Relaxed structures from a DFT study of a regular Hf atom (as a self-trapping site) near the interface of amorphous HfO2 on amorphous In3GaZn2O8

They can include metastable forms and reference structures, such as a clean host or a free molecule. Learned potentials proposed many of the starting structures, and made any amorphous part.

A periodic cell (Ga10Hf40In30O160Zn20, charge +1, net moment 1 μB), relaxed in r2SCAN:
260
Lattice="11 0 0 0 11 0 0 0 26.6804" pbc="T T T"
In 1.738 9.232 0.299
O 4.361 5.696 0.35
O 5.09 10.95 0.504
Ga 0.837 4.056 0.743
O 3.484 8.22 0.739
O 10.504 5.357 0.897
In 9.621 1.807 0.95
Zn 5.075 1.825 1.072
O 0.42 7.741 1.126
O 6.992 5.255 1.429
Zn 6.91 7.353 1.439
O 7.437 9.626 1.488
O 8.86 7.307 1.571
In 9.636 9.355 1.809
O 0.56 2.588 1.888
O 0.719 10.166 1.929
O 1.937 5.001 2.011
In 4.862 9.469 1.978
In 1.849 0.93 2.067
In 3.667 6.456 2.131
Zn 7.246 0.365 2.334
In 8.879 5.237 2.325
O 3.56 2.139 2.384
Ga 0.747 6.427 2.417
O 9.257 0.374 2.471
O 6.393 2.215 2.524
Zn 5.924 4.076 2.485
O 9.124 3.171 2.733
O 5.396 7.568 2.766
O 3.145 10.381 2.96
Zn 3.025 3.745 3.332
O 2.133 7.291 3.32
O 4.588 4.977 3.496
O 5.804 10.651 3.552
O 10.525 5.853 3.664
Zn 4.312 0.868 3.77
In 1.584 9.205 3.771
Zn 7.762 2.402 3.942
In 10.972 3.409 3.944
O 10.299 9.047 3.9
O 0.72 1.279 4.197
O 7.895 5.607 4.215
In 9.995 0.101 4.51
In 5.786 6.555 4.662
In 9.264 7.345 4.684
O 8.041 0.656 4.914
O 1.853 3.807 4.868
O 7.3 8.052 4.919
In 6.668 9.908 5.335
O 3.559 1.396 5.41
O 7.056 3.074 5.635
O 9.793 3.665 5.629
Ga 8.085 4.636 5.827
O 3.893 6.878 5.75
O 1.909 9.156 5.834
In 1.585 1.427 6.15
In 2.622 5.246 6.195
O 6.316 5.454 6.344
O 4.774 9.707 6.383
O 10.774 0.104 6.496
O 9.909 7.989 6.553
Ga 3.432 8.424 6.612
Ga 4.269 0.442 6.816
Zn 5.485 3.568 6.808
In 7.652 1.425 6.902
Zn 0.34 9.216 6.956
O 7.516 10.359 7.198
O 5.591 1.563 7.39
O 8.807 5.36 7.421
O 1.011 5.594 7.421
O 3.794 4.155 7.474
In 10.569 4.041 7.632
O 2.739 0.445 7.818
O 0.863 2.362 7.915
Ga 9.132 7.111 7.919
O 9.096 2.328 8.042
Zn 6.461 6.046 8.13
O 2.995 8.113 8.44
In 10.368 0.604 8.518
O 7.535 7.596 8.746
O 6.358 4.058 8.756
O 0.556 9.762 8.871
Zn 1.392 6.703 8.958
In 7.043 9.714 9.077
Zn 2.157 2.093 9.329
O 10.384 7.037 9.279
Zn 5.423 1.338 9.372
In 2.668 10.013 9.395
In 4.361 4.48 9.489
O 4.926 10.413 9.602
O 7.29 1.171 9.701
In 8.045 3.315 9.659
O 5.324 6.432 9.732
O 9.095 10.022 9.709
O 10.033 4.27 9.79
O 4.027 2.486 9.904
O 2.686 5.644 10.162
Ga 10.534 8.794 10.249
O 10.426 1.238 10.476
In 3.71 7.427 10.581
O 2.319 0.56 10.71
O 1.308 7.873 10.742
Ga 9.757 5.928 10.773
In 6.962 7.121 11.014
O 7.938 5.289 11.08
In 8.557 0.524 11.218
O 1.661 3.048 11.157
O 6.628 9.16 11.153
O 9.14 7.666 11.339
In 10.619 3.061 11.553
O 3.489 9.192 11.626
Ga 5.115 10.176 11.556
O 8.501 2.687 11.747
Zn 0.762 0.395 11.779
In 3.576 1.978 11.926
In 2.065 4.877 12.036
O 10.835 9.698 12.035
O 5.453 0.934 12.246
O 4.062 4.096 12.153
O 10.791 5.24 12.212
O 5.206 6.858 12.447
Zn 7.716 4.129 12.613
In 1.408 8.398 12.761
O 10.848 1.524 13.098
In 9.134 8.793 13.105
O 8.134 10.729 13.06
Ga 4.915 5.237 13.262
O 2.225 6.502 13.446
O 2.621 1.032 13.545
O 5.218 9.904 13.677
O 1.26 3.96 13.933
O 6.45 4.394 13.871
O 10.714 7.63 13.936
Zn 5.771 8.069 13.907
O 7.627 7.693 13.953
Hf 6.381 0.455 14.206
Zn 3.401 10.409 14.247
Hf 0.157 5.716 14.292
Zn 9.775 0.723 14.579
Hf 1.198 2.083 14.631
O 2.274 8.817 14.694
O 4.226 5.313 15.009
O 5.215 1.981 15.066
O 9.395 5.218 15.114
O 0.499 0.005 15.364
O 8.094 0.5 15.387
Hf 3.075 7.001 15.402
O 10.393 2.463 15.528
Zn 8.024 6.665 15.477
O 4.847 7.991 15.639
Hf 5.743 3.947 15.791
O 1.332 6.031 15.977
O 2.438 2.382 16.217
O 3.202 10.766 16.228
O 5.898 10.816 16.202
O 7.421 2.833 16.385
Hf 9.237 3.731 16.522
O 6.758 5.514 16.462
Hf 1.489 9.86 16.574
Hf 4.371 1.266 16.852
O 7.526 7.968 16.998
O 10.028 7.247 17.104
Hf 5.728 8.949 17.182
Hf 7.747 0.885 17.311
O 2.571 7.845 17.349
O 4.608 3.427 17.359
O 10.904 8.419 17.397
O 0.132 4.183 17.574
O 9.412 10.673 17.682
Hf 2.006 3.31 17.907
Hf 0.863 6.506 17.936
O 8.688 4.797 18.15
O 9.24 2.127 18.176
O 5.927 1.286 18.329
Hf 8.938 8.762 18.341
Hf 7.025 6.047 18.398
O 1.278 10.685 18.419
O 5.298 7.408 18.468
O 4.453 9.922 18.546
O 7.181 9.995 18.536
O 3.342 1.87 18.673
O 2.229 5.139 18.807
O 0.86 2.147 19.082
Hf 10.473 0.551 19.204
O 5.973 4.795 19.371
Hf 3.631 8.152 19.441
Hf 5.21 2.991 19.487
Hf 10.073 3.706 19.451
O 8.288 7.213 19.548
O 10.71 5.856 19.598
O 1.496 7.652 19.726
O 10.032 9.426 19.953
Hf 2.492 0.654 20.094
Hf 5.888 10.698 20.06
O 6.809 2.418 20.512
O 4.496 1.033 20.733
O 9.814 1.935 20.663
O 8.683 4.497 20.689
O 3.611 6.579 20.739
O 2.681 9.688 20.737
Hf 1.538 5.716 20.778
O 5.064 9.034 20.927
O 0.605 0.16 20.977
O 0.485 3.948 21.065
O 4.249 3.685 21.162
Hf 9.286 6.331 21.182
Hf 0.671 9.057 21.218
O 7.331 10.634 21.39
O 2.269 1.887 21.718
O 0.117 6.953 21.919
Hf 7.5 3.458 22.003
Hf 0.275 2.085 22.11
O 8.037 7.597 22.13
Hf 4.416 5.477 22.281
O 6.422 5.177 22.394
O 2.263 5.595 22.631
Hf 3.895 9.104 22.633
Hf 4.133 2.127 22.671
Hf 8.194 9.514 22.694
O 1.956 8.543 22.832
O 10.218 9.384 22.787
O 4.183 0.007 23.117
O 8.867 5.329 23.065
O 6.189 2.331 23.233
O 8.927 2.57 23.247
O 4.813 7.347 23.298
O 0.595 0.639 23.726
O 4.05 4.019 23.653
O 0.451 3.215 23.81
Hf 7.264 6.567 23.833
Hf 1.357 6.867 23.898
O 7.261 8.63 24.285
O 8.624 10.9 24.252
Hf 9.746 4.17 24.541
O 3.208 1.805 24.559
Hf 7.522 1.671 24.674
Hf 10.505 10.216 24.717
O 6.133 0.164 24.912
O 10.929 5.878 24.912
O 3.753 9.166 24.864
O 5.755 5.758 25.007
O 2.806 6.288 25.102
Hf 4.124 0.091 25.274
Hf 1.181 1.854 25.286
O 0.591 8.477 25.256
O 8.036 3.494 25.442
O 8.409 6.239 25.49
Hf 3.87 4.278 25.625
Hf 4.499 7.353 25.627
Hf 7.273 9.878 26.106
O 10.847 0.525 26.209
O 10.594 3.085 26.18
O 9.284 9.121 26.216
O 5.304 3.089 26.333
O 2.164 3.485 26.277
Zn 6.76 4.635 26.313
Hf 10.028 7.087 26.37
O 2.389 0.28 26.507
O 7.93 0.947 26.625
O 6.055 8.254 26.576

A periodic cell (Ga10Hf40In30O160Zn20, charge +2), relaxed in HSE06:
260
Lattice="11 0 0 0 11 0 0 0 26.6804" pbc="T T T"
In 1.73 9.23 0.296
O 4.369 5.755 0.355
O 5.071 10.989 0.535
O 3.485 8.263 0.743
Ga 0.839 4.057 0.752
O 10.518 5.373 0.92
In 9.648 1.806 0.955
Zn 5.076 1.854 1.099
O 0.417 7.766 1.131
O 7.034 5.285 1.433
Zn 6.916 7.377 1.442
O 7.457 9.648 1.486
O 8.871 7.336 1.585
In 9.638 9.379 1.806
O 0.599 2.576 1.906
O 0.721 10.186 1.934
In 1.895 0.925 1.973
O 1.948 5.036 1.98
In 4.855 9.495 1.977
In 3.672 6.5 2.126
Zn 7.234 0.39 2.304
In 8.902 5.256 2.345
O 3.563 2.138 2.416
Zn 5.934 4.111 2.445
Ga 0.748 6.439 2.407
O 9.258 0.395 2.479
O 6.434 2.257 2.518
O 9.175 3.197 2.762
O 5.391 7.607 2.778
O 3.126 10.389 2.957
Zn 3.03 3.79 3.281
O 2.132 7.321 3.294
O 4.608 5.014 3.466
O 5.787 10.682 3.555
O 10.515 5.93 3.661
In 1.571 9.215 3.747
Zn 4.253 0.853 3.811
Zn 7.779 2.416 3.943
O 10.29 9.085 3.906
In -0.001 3.383 3.974
O 7.914 5.631 4.23
O 0.67 1.304 4.285
In 9.972 0.115 4.511
In 5.781 6.567 4.658
In 9.251 7.375 4.663
O 1.858 3.928 4.791
O 8.033 0.657 4.922
O 7.29 8.075 4.9
In 6.643 9.917 5.318
O 3.494 1.347 5.459
O 7.088 3.082 5.648
O 9.82 3.696 5.637
O 3.869 6.883 5.745
Ga 8.105 4.646 5.827
O 1.884 9.178 5.809
In 1.545 1.266 6.212
In 2.613 5.248 6.196
O 6.325 5.471 6.326
O 4.754 9.705 6.358
O 10.713 0.047 6.519
O 9.906 7.93 6.544
Ga 3.406 8.434 6.598
Zn 5.507 3.581 6.811
Ga 4.262 0.423 6.854
In 7.638 1.42 6.9
Zn 0.317 9.178 6.957
O 7.461 10.364 7.188
O 5.582 1.567 7.372
O 8.801 5.325 7.444
O 3.821 4.197 7.46
O 1.028 5.542 7.455
In 10.576 4.005 7.636
O 2.733 0.372 7.852
O 0.854 2.309 7.909
Ga 9.141 7.069 7.923
O 9.094 2.292 8.028
Zn 6.466 6.026 8.125
O 2.975 8.108 8.419
In 10.335 0.569 8.538
O 7.543 7.581 8.728
O 6.36 4.046 8.765
O 0.532 9.741 8.875
Zn 1.406 6.689 8.974
In 7.04 9.688 9.059
Zn 2.136 2.054 9.346
O 10.39 7.019 9.284
Zn 5.429 1.347 9.37
In 2.65 9.958 9.441
In 4.351 4.469 9.471
In 8.056 3.304 9.646
O 4.969 10.421 9.563
O 7.297 1.208 9.709
O 5.318 6.409 9.723
O 9.071 10.025 9.702
O 10.022 4.245 9.781
O 4.013 2.488 9.895
O 2.699 5.634 10.19
Ga 10.52 8.782 10.252
O 10.412 1.22 10.482
In 3.734 7.38 10.625
O 2.311 0.535 10.715
O 1.313 7.888 10.747
Ga 9.757 5.909 10.77
In 6.96 7.098 10.99
O 1.645 3.032 11.149
O 7.941 5.29 11.072
O 6.615 9.117 11.114
In 8.542 0.534 11.216
O 9.136 7.655 11.321
O 3.522 9.185 11.532
Ga 5.135 10.171 11.518
In 10.614 3.042 11.554
O 8.508 2.693 11.737
Zn 0.75 0.385 11.794
In 3.574 1.962 11.914
In 2.058 4.839 12.048
O 10.818 9.68 12.033
O 5.441 0.918 12.218
O 4.041 4.069 12.169
O 10.788 5.215 12.199
O 5.196 6.829 12.432
Zn 7.72 4.131 12.606
In 1.347 8.353 12.771
O 8.098 10.699 13.02
O 10.844 1.522 13.106
In 9.107 8.777 13.083
Ga 4.903 5.214 13.263
O 2.211 6.481 13.431
O 2.623 1.031 13.528
O 5.207 9.898 13.649
O 1.252 3.947 13.926
O 6.439 4.374 13.854
O 10.677 7.6 13.914
Zn 5.761 8.063 13.89
O 7.618 7.693 13.951
Hf 6.378 0.436 14.197
Zn 3.395 10.402 14.246
Hf 0.154 5.692 14.293
Zn 9.795 0.735 14.624
Hf 1.211 2.066 14.635
O 2.262 8.807 14.655
O 4.231 5.314 15.006
O 5.226 1.965 15.06
O 9.397 5.2 15.116
O 0.523 0.008 15.37
O 8.093 0.482 15.364
Hf 3.068 7 15.392
O 10.414 2.467 15.539
Zn 8.024 6.66 15.472
O 4.837 7.99 15.626
Hf 5.755 3.936 15.783
O 1.325 6.029 15.967
O 2.446 2.382 16.22
O 3.211 10.759 16.222
O 5.906 10.808 16.197
O 7.431 2.815 16.373
Hf 9.241 3.721 16.536
O 6.773 5.494 16.46
Hf 1.503 9.854 16.589
Hf 4.376 1.267 16.85
O 7.524 7.95 17.01
O 10.044 7.273 17.109
Hf 5.725 8.936 17.179
Hf 7.742 0.874 17.296
O 4.635 3.403 17.349
O 2.552 7.854 17.317
O 10.897 8.42 17.401
O 0.13 4.183 17.583
O 9.4 10.672 17.687
Hf 1.996 3.306 17.907
Hf 0.865 6.509 17.934
O 9.245 2.121 18.172
O 8.69 4.785 18.159
O 5.932 1.276 18.333
Hf 8.932 8.762 18.347
Hf 7.029 6.038 18.396
O 1.279 10.693 18.416
O 5.293 7.4 18.461
O 4.458 9.905 18.545
O 7.173 9.985 18.527
O 3.346 1.88 18.675
O 2.225 5.137 18.799
O 0.863 2.145 19.087
Hf 10.473 0.553 19.202
O 5.974 4.786 19.361
Hf 5.217 2.985 19.492
Hf 10.073 3.705 19.458
Hf 3.65 8.145 19.463
O 10.718 5.86 19.602
O 8.29 7.208 19.551
O 1.514 7.648 19.72
O 10.041 9.43 19.949
Hf 2.491 0.661 20.093
Hf 5.88 10.689 20.05
O 6.806 2.421 20.527
O 4.495 1.026 20.731
O 9.824 1.938 20.662
O 8.691 4.499 20.703
O 3.611 6.561 20.745
O 2.676 9.693 20.74
Hf 1.544 5.721 20.776
O 5.048 9.024 20.926
O 0.609 0.167 20.972
O 0.491 3.951 21.063
O 4.275 3.682 21.184
Hf 9.293 6.333 21.179
Hf 0.675 9.062 21.214
O 7.32 10.607 21.38
O 2.277 1.888 21.722
O 0.127 6.961 21.914
Hf 7.49 3.47 22.009
Hf 0.286 2.094 22.1
O 8.053 7.6 22.14
Hf 4.413 5.477 22.301
O 6.423 5.194 22.408
O 2.263 5.599 22.636
Hf 3.89 9.119 22.639
Hf 4.141 2.128 22.678
Hf 8.197 9.517 22.694
O 1.954 8.551 22.834
O 10.221 9.396 22.788
O 4.209 0.015 23.131
O 8.872 5.337 23.07
O 6.195 2.338 23.253
O 8.913 2.587 23.258
O 4.798 7.364 23.303
O 0.594 0.652 23.722
O 4.053 4.019 23.676
O 0.433 3.218 23.817
Hf 7.278 6.572 23.833
Hf 1.361 6.874 23.895
O 7.276 8.632 24.291
O 8.626 10.898 24.258
O 3.203 1.792 24.566
Hf 9.738 4.189 24.551
Hf 7.539 1.681 24.676
Hf 10.516 10.228 24.709
O 6.143 0.18 24.947
O 10.937 5.893 24.924
O 3.748 9.185 24.866
O 5.76 5.79 25.013
O 2.817 6.307 25.105
Hf 4.135 0.1 25.284
Hf 1.179 1.88 25.268
O 0.601 8.493 25.261
O 8.038 3.499 25.453
O 8.427 6.232 25.492
Hf 3.859 4.329 25.64
Hf 4.509 7.384 25.625
Hf 7.302 9.886 26.102
O 10.863 0.545 26.2
O 10.596 3.103 26.203
O 9.307 9.133 26.224
O 2.166 3.494 26.279
Zn 6.77 4.662 26.313
O 5.278 3.165 26.406
Hf 10.032 7.096 26.383
O 2.393 0.276 26.528
O 7.961 0.957 26.632
O 6.056 8.293 26.587

A periodic cell (Ga10Hf40In30O160Zn20, charge +1, net moment 1 μB), relaxed in HSE06:
260
Lattice="11 0 0 0 11 0 0 0 26.6804" pbc="T T T"
O 4.361 5.744 0.346
In 1.73 9.23 0.3
O 5.073 10.975 0.52
Ga 0.83 4.057 0.747
O 3.487 8.256 0.731
O 10.5 5.362 0.896
In 9.636 1.805 0.954
Zn 5.074 1.843 1.096
O 0.425 7.745 1.115
O 7.023 5.277 1.425
Zn 6.911 7.37 1.437
O 7.451 9.646 1.477
O 8.867 7.33 1.561
In 9.634 9.371 1.807
O 0.582 2.574 1.886
O 0.716 10.172 1.924
In 1.869 0.923 2.012
O 1.941 5.03 1.976
In 4.847 9.492 1.979
In 3.673 6.489 2.123
Zn 7.238 0.37 2.34
In 8.896 5.253 2.335
O 3.555 2.135 2.405
Ga 0.751 6.438 2.41
O 9.257 0.387 2.471
O 6.425 2.243 2.516
Zn 5.942 4.102 2.465
O 9.162 3.193 2.745
O 5.391 7.6 2.764
O 3.123 10.385 2.955
Zn 3.027 3.78 3.291
O 2.137 7.32 3.29
O 4.601 5.008 3.464
O 5.784 10.666 3.558
O 10.514 5.912 3.652
Zn 4.264 0.857 3.8
In 1.571 9.212 3.766
Zn 7.782 2.414 3.94
O 10.288 9.069 3.897
In 10.987 3.391 3.968
O 7.905 5.622 4.219
O 0.682 1.303 4.254
In 9.981 0.105 4.51
In 5.777 6.565 4.659
In 9.251 7.368 4.673
O 1.853 3.908 4.802
O 8.034 0.651 4.913
O 7.287 8.064 4.905
In 6.648 9.909 5.33
O 3.506 1.362 5.445
O 7.079 3.079 5.64
O 9.808 3.695 5.637
Ga 8.095 4.646 5.825
O 3.877 6.878 5.751
O 1.895 9.159 5.827
In 1.55 1.314 6.195
In 2.609 5.248 6.196
O 6.322 5.464 6.328
O 4.758 9.707 6.373
O 10.734 0.064 6.514
O 9.905 7.946 6.55
Ga 3.419 8.425 6.611
Ga 4.263 0.432 6.839
Zn 5.5 3.578 6.806
In 7.642 1.421 6.89
Zn 0.323 9.189 6.96
O 7.474 10.366 7.196
O 5.585 1.567 7.379
O 8.796 5.336 7.441
O 3.81 4.185 7.46
O 1.021 5.552 7.452
In 10.568 4.015 7.636
O 2.738 0.406 7.845
O 0.852 2.326 7.914
Ga 9.135 7.081 7.924
O 9.088 2.295 8.035
Zn 6.473 6.027 8.125
O 2.991 8.112 8.444
In 10.341 0.577 8.533
O 7.538 7.589 8.738
O 6.359 4.05 8.767
O 0.543 9.747 8.883
Zn 1.391 6.681 8.979
In 7.043 9.701 9.07
Zn 2.143 2.071 9.343
O 10.379 7.022 9.29
Zn 5.422 1.343 9.367
In 2.658 9.989 9.42
In 4.353 4.474 9.464
In 8.049 3.298 9.649
O 4.946 10.418 9.586
O 7.288 1.192 9.72
O 5.319 6.414 9.725
O 9.08 10.022 9.714
O 10.018 4.251 9.789
O 4.019 2.495 9.908
O 2.701 5.633 10.189
Ga 10.527 8.783 10.257
O 10.414 1.223 10.483
In 3.722 7.406 10.578
O 2.318 0.544 10.72
Ga 9.752 5.913 10.777
O 1.3 7.867 10.752
In 6.955 7.106 10.987
O 7.937 5.294 11.081
O 6.614 9.13 11.129
In 8.546 0.53 11.219
O 1.647 3.037 11.158
O 9.133 7.658 11.335
In 10.614 3.047 11.548
Ga 5.121 10.168 11.533
O 3.507 9.174 11.576
O 8.507 2.689 11.742
Zn 0.751 0.387 11.786
In 3.575 1.966 11.921
In 2.064 4.85 12.046
O 10.832 9.681 12.041
O 5.44 0.916 12.238
O 4.037 4.068 12.193
O 10.789 5.22 12.208
O 5.217 6.829 12.445
Zn 7.717 4.131 12.605
In 1.377 8.362 12.767
O 8.118 10.71 13.037
O 10.851 1.527 13.105
In 9.123 8.78 13.09
Ga 4.909 5.219 13.269
O 2.216 6.484 13.447
O 2.628 1.034 13.54
O 5.213 9.896 13.668
O 1.259 3.953 13.935
O 6.442 4.368 13.864
O 10.696 7.609 13.921
Zn 5.771 8.061 13.894
O 7.633 7.726 13.989
Hf 6.382 0.437 14.198
Zn 3.398 10.402 14.247
Hf 0.162 5.7 14.291
Zn 9.789 0.734 14.605
Hf 1.21 2.072 14.631
O 2.265 8.809 14.675
O 4.237 5.316 15.016
O 5.231 1.967 15.071
O 9.405 5.207 15.123
O 0.517 0.009 15.372
O 8.094 0.497 15.373
Hf 3.072 6.998 15.399
O 10.41 2.466 15.535
Zn 8.035 6.66 15.48
O 4.841 7.988 15.634
Hf 5.755 3.938 15.789
O 1.329 6.03 15.976
O 2.444 2.379 16.222
O 3.212 10.761 16.227
O 5.91 10.809 16.205
O 7.432 2.824 16.387
Hf 9.246 3.722 16.534
O 6.774 5.498 16.462
Hf 1.502 9.857 16.582
Hf 4.377 1.266 16.852
O 7.526 7.948 17.023
O 10.047 7.28 17.111
Hf 5.729 8.937 17.18
Hf 7.743 0.878 17.3
O 2.561 7.848 17.332
O 4.626 3.407 17.353
O 10.904 8.422 17.407
O 0.134 4.178 17.583
O 9.401 10.673 17.689
Hf 2.003 3.306 17.907
Hf 0.869 6.51 17.936
O 9.25 2.122 18.173
O 8.696 4.79 18.155
O 5.932 1.278 18.336
Hf 7.034 6.041 18.396
Hf 8.934 8.765 18.351
O 1.28 10.693 18.416
O 5.297 7.402 18.466
O 4.46 9.906 18.545
O 7.177 9.987 18.532
O 3.348 1.878 18.676
O 2.227 5.137 18.8
O 0.868 2.145 19.087
Hf 10.477 0.553 19.201
O 5.974 4.788 19.355
Hf 5.218 2.988 19.493
Hf 10.077 3.704 19.456
Hf 3.648 8.145 19.459
O 10.72 5.858 19.601
O 8.295 7.208 19.553
O 1.512 7.648 19.724
O 10.04 9.433 19.952
Hf 2.492 0.661 20.093
Hf 5.88 10.689 20.052
O 6.81 2.428 20.524
O 4.496 1.028 20.73
O 9.827 1.936 20.66
O 8.69 4.497 20.692
O 3.611 6.563 20.742
O 2.679 9.692 20.736
Hf 1.544 5.72 20.776
O 5.051 9.026 20.926
O 0.611 0.165 20.971
O 0.49 3.951 21.061
O 4.27 3.684 21.178
Hf 9.295 6.328 21.181
Hf 0.677 9.062 21.215
O 7.323 10.609 21.377
O 2.276 1.889 21.719
O 0.127 6.958 21.913
Hf 7.494 3.474 22.011
Hf 0.285 2.092 22.105
O 8.057 7.595 22.136
Hf 4.412 5.479 22.299
O 6.421 5.194 22.4
O 2.263 5.599 22.632
Hf 3.892 9.117 22.639
Hf 4.14 2.129 22.677
Hf 8.201 9.514 22.688
O 1.957 8.549 22.828
O 10.225 9.391 22.783
O 4.199 0.016 23.124
O 8.866 5.326 23.059
O 6.194 2.338 23.242
O 8.918 2.582 23.25
O 4.803 7.361 23.295
O 0.592 0.65 23.72
O 4.052 4.019 23.668
O 0.436 3.218 23.811
Hf 7.274 6.572 23.831
Hf 1.359 6.875 23.895
O 8.628 10.897 24.242
O 7.274 8.633 24.278
Hf 9.738 4.185 24.55
O 3.204 1.796 24.562
Hf 7.537 1.675 24.668
Hf 10.513 10.224 24.71
O 6.14 0.177 24.931
O 10.934 5.89 24.911
O 3.756 9.181 24.855
O 5.757 5.783 25.006
O 2.816 6.303 25.093
Hf 4.13 0.098 25.282
Hf 1.177 1.871 25.274
O 0.602 8.491 25.253
O 8.027 3.499 25.434
O 8.427 6.228 25.475
Hf 3.854 4.318 25.635
Hf 4.507 7.379 25.625
Hf 7.295 9.887 26.099
O 10.856 0.537 26.195
O 10.587 3.091 26.187
O 9.3 9.129 26.21
O 2.154 3.499 26.267
Zn 6.757 4.647 26.312
O 5.271 3.147 26.388
Hf 10.029 7.092 26.377
O 2.388 0.276 26.514
O 7.96 0.955 26.61
O 6.064 8.278 26.567
